HSE gives neutral selenium on the sulfur site (site 3 of 3) in Mg2Cd6S3Se5 (space group Cm) (32-atom cell) a calculated largest gap near EF of 1.958 eV and a calculated energy separation between the highest filled and lowest empty states of 1.958 eV. r²SCAN gives a neutral missing yttrium atom (site 2 of 5) in LaY14Zr (space group P4/mmm) (32-atom cell) a mean density of states in a window of roughly ±0.4 eV centred on EF of 1.605 states/eV per atom. PET-MAD-S 1.6 (machine-learned potential) gives a neutral missing zinc atom in CdHgZn2Te4 (space group Pmm2) (32-atom cell, from the pure elements) a formation energy E_f of 2.2 eV. MACE-MPA-0 (machine-learned potential) predicts that YScIrNi (space group F-43m) has a bulk modulus B of 115 GPa.